DFT results

Within r2SCAN+rVV10, the HNMe2 + clean GaP(110) adsorption system (molecularly adsorbed at 0.80 per nm²) is found to have a min. d(N–Ga), adsorbate N to surface Ga of 2.12 Å, a largest-magnitude change in C-N bond length on adsorption (signed) of 0.024 Å, a largest-magnitude change in N-H bond length on adsorption (signed) of 0.012 Å and a largest-magnitude change in C-H bond length on adsorption (signed) of -0.011 Å.